Calculated properties

With r²SCAN shifted to the HSE06 gap, we obtain for orthorhombic CuCdAsO$_5$H [Pnma] an a-axis refractive index at 589 nm of 1.89, a refractive index at 589 nm for light polarized along b of 1.92 and a refractive index along the c axis at 589 nm of 1.89.